Simulation summary

Al2PSb (space group P-4m2), +1% biaxial strain in the (110) plane by PBEsol on HSE06 bands with spin–orbit coupling (remark: doubtful) => hole mobility at room temperature averaged over directions in the strained plane 627.5 cm2/V·s